Computed values

W on In's site next to a vacancy of Zn in InGaZnO4 (space group P2/m) (Ga and Zn ordered in rows, charge +1, on the In site with 6 O at 2.17 to 2.23 Å, atom: W with 7 O at 1.82 to 2.39 Å, part of the defect) was studied in PBEsol ΔSCF on r²SCAN geometries (remark: such values missed their lab check, which had only other elements; less sure, as charge may have moved towards the hole), where its W 4f BE shift referenced to the tungsten-on-gallium defect with charge +3 equals -0.71 eV.
Cl on S's site next to a vacancy of S in 2H-WS2 (space group P63/mmc) (2H polytype, at the measured lattice, charge -1, atom: W with 4 S at 2.37 to 2.39 Å and 1 Cl at 2.43 Å, 2.4 Å from the defect) was studied in HSE06 ΔSCF on r²SCAN geometries (remark: such values missed their lab check, which had only other elements), where its ΔBE(W 4f) vs. defect-free bulk equals -1.19 eV.
A H–P defect pair (Hᵢ–P_Se) in 2H-tungsten diselenide (2H polytype, at the measured lattice, charge 0, atom: W with 1 P at 2.38 Å and 5 Se at 2.52 to 2.54 Å, 2.4 Å from the defect) was studied in HSE06 ΔSCF on r²SCAN geometries (remark: such values missed their lab check, which had only other elements), where its ΔBE(W 4f) vs. defect-free bulk equals -0.15 eV.
Within r²SCAN ΔSCF, a vacancy–W defect pair (VIn–WIn) in bixbyite indium(III) oxide (space group Ia3̄) (charge 0, on the In site with 6 O at 2.18 Å and the In site with 6 O at 2.13 to 2.23 Å, atom: W with 6 O at 1.81 to 2.15 Å, part of the defect) (remark: such values missed their lab check, which had only other elements; less sure, as charge may have moved towards the hole) is found to have a W 4f BE shift referenced to the tungsten-on-indium defect with charge +3 of -1.09 eV and a final-state relaxation contribution to the W 4f BE shift (reference: W on the In sublattice at charge +3) of 0.08 eV.
An O–W defect pair (Oᵢ–W_Hf) in monoclinic hafnia (space group P2₁/c) (charge 0, atom: W with 8 O at 1.88 to 2.47 Å, part of the defect) was studied in r²SCAN ΔSCF (remark: such values missed their lab check, which had only other elements), where its W 4f BE shift referenced to the tungsten-on-hafnium defect with charge +2 equals -0.81 eV, its W 4f BE shift due to initial-state effects, relative to the W-on-Hf defect at q = +2 equals -0.76 eV and its final-state relaxation contribution to the W 4f BE shift (reference: W on the Hf sublattice at charge +2) equals -0.05 eV.
Within r²SCAN ΔSCF on HSE06+D3(BJ) geometries, a W atom (bonded to 5 Se at 2.47 to 2.55 Å; 2.6 Å from the defect's centre; 3.0 Å into the monolayer WSe2 from the interface) at a Se vacancy (charge -2; 1.6 Å into the monolayer WSe2 from the interface) in a stack of a-HfO₂/ML-WSe₂ (remark: atoms' shifts narrowly missed their lab check; one small model of the interface) is found to have a core-level W 4f binding-energy shift (relative to the mean line inside the monolayer WSe2 without the defect) of -1.24 eV.